GaP (F$\bar{4}$3m, #216), PKA on the P sublattice, bonded to 4 Ga, 144-atom cell at 0 K, kicked about 3° off [111], 68° from pointing at a bonded neighbour, on a line that passes 2.0 Å from the Ga atom 4.0 Å ahead
functional: r2SCAN molecular dynamics
remark: not checked against measurements
threshold displacement energy (for any lasting damage): 11.4 eV
threshold displacement energy (for a Frenkel pair, not necessarily of the struck atom): 13.7 eV

WSe2, recoiling Se atom, 2H polytype, bonded to 3 W, 150-atom cell at 0 K, at r2SCAN+rVV10's lattice, kicked along [0.8 -1 0.2 -0.14], 60° from pointing at a bonded neighbour, on a line that passes 1.5 Å from the Se atom 3.0 Å ahead
functional: r2SCAN molecular dynamics
remark: not checked against measurements; may be off, as a trajectory didn't conserve energy well
threshold displacement energy (for any lasting damage): 15.0 eV
threshold displacement energy (for a Frenkel pair, not necessarily of the struck atom): 15.0 eV

AlF3, recoiling F atom, α-AlF3 structure, bonded to 2 Al, 176-atom cell at 0 K, kicked along [0.86 0.14 -1 0.32], 29° from pointing at a bonded neighbour, on a line that passes 0.9 Å from the Al atom 1.6 Å ahead
functional: r2SCAN molecular dynamics
remark: not checked against measurements
threshold displacement energy (for any lasting damage): 28.4 eV
threshold displacement energy (for a Frenkel pair, not necessarily of the struck atom): 28.4 eV

BN, PKA on the N sublattice, hexagonal BN structure, bonded to 3 B, 192-atom cell at 0 K, at r2SCAN+rVV10's lattice, kicked about 3° off [11-20], 33° from pointing at a bonded neighbour, on a line that passes 0.1 Å from the N atom 2.5 Å ahead
functional: r2SCAN molecular dynamics
remark: not checked against measurements
threshold displacement energy (for any lasting damage): 31.1 eV
threshold displacement energy (for a Frenkel pair, not necessarily of the struck atom): 31.1 eV

ordered In$_{0.5}$Ga$_{0.5}$As, PKA on the Ga sublattice, CuAu-ordered zinc blende structure, bonded to 4 As, 144-atom cell at 0 K, kicked along [0.79 -1 -0.08], 30° from pointing at a bonded neighbour, on a line that passes 0.6 Å from the Ga atom 4.1 Å ahead
functional: r2SCAN molecular dynamics
remark: not checked against measurements
threshold displacement energy (for any lasting damage): 12.5 eV
threshold displacement energy (for a Frenkel pair, not necessarily of the struck atom): 12.5 eV